Simulation summary

- Ru2RhPt (P2/m): GGA-PBEsol bulk elastic modulus 321 GPa
- RaCu2Cl6 (Immm): r²SCAN (remark: doubtful: it relaxed to a cell whose proportions differ from the given one's by over 8%) bulk elastic modulus 34 GPa
- InCu₄La (F-43m): PET-OMat-S (machine-learned potential) bulk elastic modulus 84 GPa
- VK₂Br₃F (Immm): GGA-PBEsol (remark: not the ground state) bulk elastic modulus 29 GPa
- kesterite ZnAg₂SiS₄: GGA-PBEsol bulk elastic modulus 74 GPa
- ordered AlAs₀.₅Sb₀.₅ (R3m): MACE-MPA-0 (machine-learned potential) bulk elastic modulus 61 GPa
- Zr₃MgO (Pm-3m): LDA bulk elastic modulus 135 GPa
- Al₂GaIn₂N₅ (I-4m2): r²SCAN bulk elastic modulus 177 GPa
- ZnPt₂Y₃ (P4/mmm): MACE-MPA-0 (machine-learned potential) bulk elastic modulus 82 GPa
- PbZn₅ (R32): r²SCAN bulk elastic modulus 58 GPa
- Hf₃S₃Se₂Te (Cm): rVV10 bulk elastic modulus 33 GPa
- Sn₂Al₃RhSc₃ (P-62m): PET-OMat-S (machine-learned potential) bulk elastic modulus 85 GPa
- In₂AlAs₂Bi (Cm): GGA-PBEsol bulk elastic modulus 51 GPa
- Pt₄Fe (I4/m): MACE-MPA-0 (machine-learned potential) bulk elastic modulus 242 GPa
- Al₅N₄P (I-4m2): PET-OMat-S (machine-learned potential) bulk elastic modulus 157 GPa
- InScO3 (P63/mmc): LDA bulk elastic modulus 180 GPa
- Zn₄Pt₃Rh (P4/mmm): GGA-PBEsol bulk elastic modulus 205 GPa
- Sc₇ZrAs₄ (I-42m): PET-OMat-S (machine-learned potential) bulk elastic modulus 86 GPa
- Zr2HgN (Cmcm): PET-OMat-S (machine-learned potential) bulk elastic modulus 132 GPa
- GaB₃N₄ (P-43m): PET-OMAD-S (machine-learned potential) bulk elastic modulus 307 GPa
- SrBe2N2 (I4/mcm): PET-OMAD-S (machine-learned potential) bulk elastic modulus 105 GPa
- WTi5 (R32): EAM (force field) bulk elastic modulus 122 GPa
- SrNiCl6 (R-3m): PET-MAD-S 1.6 (machine-learned potential) bulk elastic modulus 20 GPa
- CaYIr4 (F-43m): GGA-PBEsol bulk elastic modulus 202 GPa